First-principles data

| Crystal | System | Method | Remark | Result |
|---|---|---|---|---|
| a free-standing (011) film of 8 cation layers cut from polar orthorhombic (Pca21) Hf0.5Zr0.5O2 | polar axis c, Hf and Zr in alternate planes, with 2 × (OH⁻ added on the positive face and H⁺ added on the negative face) per 37 Å² cell | r²SCAN+rVV10 | not checked against measurements | mean bond length of O bound to 3 cations (at the polarization's positive face) 2.12 Å; mean Bader charge of O bound to 3 cations (at the polarization's positive face) -1.30 e; mean bond length of OH bound to 2 cations (at the polarization's positive face) 2.27 Å; mean Bader charge of OH bound to 2 cations (at the polarization's positive face) -0.72 e |
| slab model of the tetragonal HfO2 (112) surface (P42/nmc, free-standing, 4 cation layers) | indexed with a = 3.6 Å, b = 3.6 Å, c = 5.2 Å, no adsorbates | r²SCAN+rVV10 | not checked against measurements; the film left that phase as it relaxed, and what it became depends on the search | mean bond length of O bound to 3 cations (at the surface) 2.13 Å; mean Bader charge of O bound to 3 cations (at the surface) -1.31 e |